At the PBEsol level, β-germanium nitride (uniaxial strain ∥ [1-100]: +1.5%, transverse dimensions constant) shows an avg. NN distance rNN of 1.844 Å, a d_min(Ge–first shell) of 1.843 Å and a largest Ge–ligand distance in the first coordination shell of 1.862 Å. According to LDA, WMoSi4 (C2/m) (+1.5% shear strain between [001] and [010]) has an avg. NN distance rNN of 2.572 Å, a d_min(Mo–first shell) of 2.574 Å and a largest Mo–ligand distance in the first coordination shell of 2.605 Å. According to PBE, a nanosheet of P2SeS2 (at the lattice parameters of As2SeS2) has an avg. NN distance rNN of 2.197 Å, a distance between the outermost atomic planes of 2.807 Å and a P-site bond length averaged over the 3 nearest neighbours of 2.223 Å. According to PBE, Al5P4Sb (Imm2) (on the lattice of Ga5P4Sb) has an avg. NN distance rNN of 2.412 Å and an Al-site bond length averaged over the 4 nearest neighbours of 2.447 Å. At the PBE level, a sheet of GaSbSe2Te (+1.5% biaxial strain in its plane) shows an avg. NN distance rNN of 2.774 Å, a distance between the outermost atomic planes of 6.689 Å, a d_min(Sb–first shell) of 2.803 Å and a largest Sb–ligand distance in the first coordination shell of 3.138 Å. At the PBEsol level, Pt3Cs2S2Se2 (Fmm2, No. 42) (uniaxial strain ∥ [100]: +3%, transverse dimensions constant) shows an avg. NN distance rNN of 2.678 Å, a d_min(Pt–first shell) of 2.349 Å and a largest Pt–ligand distance in the first coordination shell of 2.468 Å. At the PBE level, NbTiHf2O8 (P2/m, No. 10) (at the lattice parameters of Hf2TiVO8) shows an avg. NN distance rNN of 1.999 Å and a Nb-site bond length averaged over the 6 nearest neighbours of 2.029 Å. According to PBEsol, AlInAu2Sb4 (P222) (on the lattice of AlInGa2Sb4) has an avg. NN distance rNN of 2.837 Å and an Au-site bond length averaged over the 6 nearest neighbours of 2.909 Å. According to PBEsol, a nanosheet of PtSnSe4 (ε_biax = -2% in plane) has an avg. NN distance rNN of 2.526 Å, a distance between the outermost atomic planes of 3.068 Å, a d_min(Sn–first shell) of 2.658 Å and a largest Sn–ligand distance in the first coordination shell of 2.681 Å. At the PBE level, B1 sodium fluoride ((111) in-plane biaxial strain of +2%, no out-of-plane cell relaxation) shows an avg. NN distance rNN of 2.380 Å, a d_min(Na–first shell) of 2.380 Å and a largest Na–ligand distance in the first coordination shell of 2.380 Å. At the PBE level, aluminum arsenide (applied [001]–[110] shear of +1.5%) shows an avg. NN distance rNN of 2.475 Å, a d_min(Al–first shell) of 2.475 Å and a largest Al–ligand distance in the first coordination shell of 2.490 Å. According to PBEsol, SnSiO4 (P2_1, No. 4) (applied [100]–[010] shear of +1.8%) has an avg. NN distance rNN of 1.745 Å, a d_min(Sn–first shell) of 1.938 Å and a largest Sn–ligand distance in the first coordination shell of 2.182 Å.